compound  space group  method  result
LaCoRuB2  I-4m2  r²SCAN  states at the Fermi level per eV per atom of its element (La 5d) 0.31; states at the Fermi level per eV per atom of its element (La 4f) 0.043; states at the Fermi level per eV per atom of its element (Co 3d) 0.35; states at the Fermi level per eV per atom of its element (Ru 4d) 0.22; states at the Fermi level per eV per atom of its element (B 2p) 0.11
Y2Cu3AgAl4 intermetallic  P-4m2  r²SCAN  states at the Fermi level per eV per atom of its element (Y 4d) 0.88; states at the Fermi level per eV per atom of its element (Cu 3d) 0.099; states at the Fermi level per eV per atom of its element (Ag 4d) 0.077; states at the Fermi level per eV per atom of its element (Al 3p) 0.42
PrCu2Si2 (praseodymium copper silicide)  I4/mmm  r²SCAN  states at the Fermi level per eV per atom of its element (Pr 5d) 0.39; states at the Fermi level per eV per atom of its element (Cu 3d) 0.087; states at the Fermi level per eV per atom of its element (Si 3p) 0.24
HfPdAl intermetallic  Pnma  r²SCAN  states at the Fermi level per eV per atom of its element (Hf 5d) 0.97; states at the Fermi level per eV per atom of its element (Pd 4d) 0.17; states at the Fermi level per eV per atom of its element (Al 3p) 0.34
ordered Hf0.5Ti0.5Nb2  P-1  r²SCAN  states at the Fermi level per eV per atom of its element (Hf 5d) 1.03; states at the Fermi level per eV per atom of its element (Ti 3d) 1.52; states at the Fermi level per eV per atom of its element (Nb 4d) 1.04
Ta4VRu5  P4/mmm  r²SCAN  states at the Fermi level per eV per atom of its element (Ta 5d) 0.91; states at the Fermi level per eV per atom of its element (V 3d) 1.04; states at the Fermi level per eV per atom of its element (Ru 4d) 0.66
Y2Pt5Cu2Zn intermetallic  P4/mbm  r²SCAN  states at the Fermi level per eV per atom of its element (Y 4d) 0.39; states at the Fermi level per eV per atom of its element (Pt 5d) 0.21; states at the Fermi level per eV per atom of its element (Cu 3d) 0.075; states at the Fermi level per eV per atom of its element (Zn 3d) 0.004
MnNi12Cu3 intermetallic  P4/mmm  r²SCAN  states at the Fermi level per eV per atom of its element (Mn 3d) 0.21; states at the Fermi level per eV per atom of its element (Ni 3d) 0.80; states at the Fermi level per eV per atom of its element (Cu 3d) 0.25
Ca3Pt7Si2 (calcium platinum silicide)  R-3m  r²SCAN  states at the Fermi level per eV per atom of its element (Ca 3d) 0.19; states at the Fermi level per eV per atom of its element (Pt 5d) 0.22; states at the Fermi level per eV per atom of its element (Si 3p) 0.30
Ti2Fe2Co2InGa  P-4m2  r²SCAN  states at the Fermi level per eV per atom of its element (Ga 4p) 0.13
RbAgHgBr5 (rubidium silver mercury bromide)  C2/c  r2SCAN+rVV10  states at the Fermi level per eV per atom of its element (Ag 4d) 0.43; states at the Fermi level per eV per atom of its element (Hg 5d) 0.041; states at the Fermi level per eV per atom of its element (Br 4p) 0.28
SrCo2Si (strontium cobalt silicide)  P63/mmc  r²SCAN  states at the Fermi level per eV per atom of its element (Sr 4d) 0.074; states at the Fermi level per eV per atom of its element (Co 3d) 0.28; states at the Fermi level per eV per atom of its element (Si 3p) 0.18
Hf2Pd6Au intermetallic  C2/m  r²SCAN  states at the Fermi level per eV per atom of its element (Hf 5d) 1.06; states at the Fermi level per eV per atom of its element (Pd 4d) 0.28; states at the Fermi level per eV per atom of its element (Au 5d) 0.090
Y6CuZn5  Immm  r²SCAN  states at the Fermi level per eV per atom of its element (Y 4d) 1.17; states at the Fermi level per eV per atom of its element (Cu 3d) 0.14; states at the Fermi level per eV per atom of its element (Zn 3d) 0.018
Ni3Ir intermetallic  I4/mmm  r²SCAN  states at the Fermi level per eV per atom of its element (Ni 3d) 1.10; states at the Fermi level per eV per atom of its element (Ir 5d) 0.86
Ba2RhPtGe (barium rhodium platinum germanide)  P4/nmm  r²SCAN  states at the Fermi level per eV per atom of its element (Ba 5d) 0.42; states at the Fermi level per eV per atom of its element (Rh 4d) 0.35; states at the Fermi level per eV per atom of its element (Pt 5d) 0.043; states at the Fermi level per eV per atom of its element (Ge 4s) 0.010; states at the Fermi level per eV per atom of its element (Ge 4p) 0.25